Rh4PbBiSb2 (space group No. 6), no spin
functional: r2SCAN meta-GGA
density: 11.28 g/cm³
cohesive energy: 4.37 eV/atom
states at Fermi level: 0.419 per eV per atom

Ag2SnTe3 (space group No. 36)
functional: HSE06 hybrid DFT
density: 5.86 g/cm³
energy above competing phases: 20 meV/atom

Sc2O2S (space group No. 194)
functional: DFT (PBE)
density: 3.73 g/cm³
energy above competing phases: -25 meV/atom
cohesive energy: 6.54 eV/atom

KCuCl3 (space group No. 63)
functional: r2SCAN+rVV10
density: 2.55 g/cm³
energy above competing phases: 75 meV/atom
cohesive energy: 3.15 eV/atom
measured: KCuCl3 (monoclinic, P21/c): density 2.86 g/cm³

TaIrBe (space group No. 62)
functional: DFT (PBE)
density: 14.97 g/cm³
energy above competing phases: 139 meV/atom
cohesive energy: 6.83 eV/atom
states at Fermi level: 0.51 per eV per atom

Cs4Cu3F10 (space group No. 5)
functional: r2SCAN meta-GGA
density: 4.86 g/cm³
energy above competing phases: 3 meV/atom
cohesive energy: 3.79 eV/atom

KC2N3 (space group P-62m)
functional: r2SCAN meta-GGA
density: 2.17 g/cm³
energy above competing phases: 17 meV/atom
cohesive energy: 5.31 eV/atom

TlCu2GaSe4 (space group No. 82)
functional: r2SCAN meta-GGA
density: 6.28 g/cm³
energy above competing phases: 22 meV/atom
cohesive energy: 3.28 eV/atom
states at Fermi level: 0.01 per eV per atom

Ta2BSe2 (space group No. 164)
functional: r2SCAN+rVV10
density: 9.84 g/cm³
energy above competing phases: 15 meV/atom
cohesive energy: 6.59 eV/atom
states at Fermi level: 0.30 per eV per atom

MgFeGe2O6 (space group C2/c)
functional: r2SCAN+U
density: 4.79 g/cm³
energy above competing phases: 9 meV/atom

UN2 (space group No. 142)
functional: r2SCAN meta-GGA
density: 12.08 g/cm³
cohesive energy: 6.57 eV/atom
measured: UN2 (face-centred cubic, Fm-3m): density 11.73 g/cm³

SrFeH8 (space group No. 63), no spin
functional: DFT (PBE)
density: 2.93 g/cm³
cohesive energy: 2.66 eV/atom

RaCoCrO4 (space group Cc)
functional: r2SCAN meta-GGA
density: 5.84 g/cm³
cohesive energy: 5.15 eV/atom

CaAuSn (space group No. 44)
functional: r2SCAN meta-GGA
density: 8.20 g/cm³
energy above competing phases: 6 meV/atom
cohesive energy: 3.72 eV/atom
states at Fermi level: 0.33 per eV per atom

HgCdO2 (space group No. 12)
functional: r2SCAN meta-GGA
density: 8.84 g/cm³
energy above competing phases: -23 meV/atom
cohesive energy: 2.66 eV/atom

Li2BeTiO4 (space group No. 7)
functional: r2SCAN meta-GGA
density: 2.89 g/cm³
energy above competing phases: 55 meV/atom
cohesive energy: 5.72 eV/atom